Within PET-MAD-S 1.6+D3(BJ) (machine-learned potential), Cs2InBiI6 (space group R-3) is found to have an enthalpy of formation of -1.29 eV/atom.

In the lab, NaCN (cubic, Fm-3m) shows a formation enthalpy of -90 kJ/mol (298 K). low-temperature orthorhombic NaCN (space group Pmmn) was studied in PBEsol, where its enthalpy of formation equals -0.15 eV/atom.

Within LDA, Ag₃Al₂La (space group P6/mmm, #191) is found to have an enthalpy of formation of -0.32 eV/atom.

NaAgF2 (space group R-3m) was studied in r²SCAN, where its enthalpy of formation equals -2.03 eV/atom.